DFT results

We ran PBEsol on r2SCAN geometries on Sb replacing N in Ti$_2$AlN in P6$_3$/mmc, hexagonal (remark: not checked against measurements) and found that its Sb impurity formation energy, referenced to bulk Sb and N$_2$ is 9.63 eV.

When Zr replacing Si in IrSi in Pnma, orthorhombic is calculated with PBEsol on r2SCAN geometries (remark: not checked against measurements), the dissolution energy of Zr with elemental bulk Zr and Si as reference states is 1.08 eV.